{"formula": "B1 NaH(001) slab", "case": "film 21.5 angstroms in thickness", "xc": "PBE", "conduction band minimum below the vacuum level [eV]": 0.83}